First-principles data

We ran SOGGA on a neutral missing tellurium atom in silver gallium telluride (Ag$_3$GaTe$_4$) (space group I$\bar{4}$2m, tetragonal) (32-atom cell, chemical potentials of the pure elements) (remark: doubtful: it includes the strain energy of another functional's geometry) and found that its ΔE$_f$ is 0.92 eV.

We ran HSE06 on a neutral missing ruthenium atom in tungsten ruthenium germanide (WRu$_3$Ge$_4$) (space group R3, rhombohedral) (32-atom cell, chemical potentials of the pure elements) (remark: doubtful: it includes the strain energy of another functional's geometry) and found that its ΔE$_f$ is 1.44 eV.

When a neutral missing oxygen atom (site 3 of 6) in ordered Hf$_{0.75}$Zr$_{0.25}$O$_2$ (space group Pmm2, orthorhombic) (24-atom cell, chemical potentials of the pure elements) is calculated with SevenNet-0+D3(BJ) (machine-learned potential), the ΔE$_f$ is 6.69 eV.

We ran HSE06 on a neutral N interstitial in Nb7Mo5 (space group Cmmm) (24-atom cell, Mo-rich) (remark: doubtful: it includes the strain energy of another functional's geometry) and found that its ΔE$_f$ is -2.14 eV.

We ran SevenNet-0 (machine-learned potential) on neutral fluorine at an interstitial site in Cd6 S1 Se2 Te3 (space group C222, orthorhombic) (24-atom cell, chemical potentials of the pure elements) and found that its ΔE$_f$ is -2.59 eV.

When a neutral missing strontium atom (12-fold site) in strontium lanthanum silicide (Sr$_3$La$_3$Si$_4$) (space group C2, monoclinic) (30-atom cell, chemical potentials of the pure elements) is calculated with r²SCAN+SOC (remark: doubtful: it includes the strain energy of another functional's geometry), the ΔE$_f$ is 1.75 eV.

When a neutral N interstitial in ZrTiN (space group C2/m) (36-atom cell, from the pure elements) is calculated with vdW-DF2 (remark: doubtful: it includes the strain energy of another functional's geometry), the ΔE$_f$ is -3.71 eV.

When a neutral N interstitial in Sc4ZrCu (space group P4/mmm) (24-atom cell, from the pure elements) is calculated with PBEsol, the ΔE$_f$ is -3.98 eV.

We ran HSE06 on a neutral missing copper atom in intermetallic Au$_7$Cu$_2$ (space group P$\bar{6}$2m, hexagonal) (Au-rich environment, 27 atoms per supercell) (remark: doubtful: it includes the strain energy of another functional's geometry) and found that its ΔE$_f$ is 0.51 eV.

We ran PET-OMat-S (machine-learned potential) on neutral aluminum on the zirconium site (site 2 of 2) in Al1 C2 Sb1 Zr4 (space group P$\bar{6}$m2, hexagonal) (32-atom cell, chemical potentials of the pure elements) and found that its ΔE$_f$ is 2.14 eV.

When a neutral native rubidium interstitial in rubidium magnesium antimonide (RbMg$_4$Sb$_3$) (space group P4/mmm, tetragonal) (32-atom cell, chemical potentials of the pure elements) is calculated with HSE06 (remark: doubtful: it includes the strain energy of another functional's geometry), the ΔE$_f$ is 1.32 eV.

When a neutral Ti-on-Pd antisite in Ti2PdAl8 (space group P4/mmm) (44-atom cell, from the pure elements) is calculated with r2SCAN (remark: doubtful), the ΔE$_f$ is 2.94 eV.

When a neutral missing indium atom in C2 In1 Nb4 Si1 (space group P$\bar{6}$m2, hexagonal) (32-atom cell, chemical potentials of the pure elements) is calculated with HSE06 (remark: doubtful: it includes the strain energy of another functional's geometry), the ΔE$_f$ is 2.48 eV.

We ran PBEsol on neutral oxygen at an interstitial site in gold gallium telluride (AuGaTe$_2$) (space group I$\bar{4}$2d, tetragonal) (32-atom cell, chemical potentials of the pure elements) and found that its ΔE$_f$ is -0.96 eV.

We ran PET-MAD-S 1.6 (machine-learned potential) on a neutral missing barium atom in barium palladium antimonide (BaPdSb$_2$) (space group P2$_1$/m, monoclinic) (32-atom cell, chemical potentials of the pure elements) and found that its ΔE$_f$ is 3.81 eV.

We ran PBEsol on a neutral Na vacancy in post-perovskite NaZnF3 (space group Cmcm) (30-atom cell, from the pure elements) (remark: doubtful) and found that its ΔE$_f$ is 5.44 eV.